{"formula": "ZnAu₂PtSc₄", "sg": "R-3m", "xc": "r²SCAN+SOC", "remark": "doubtful: it includes the strain energy of another functional's geometry", "formation energy [eV/atom]": -0.90}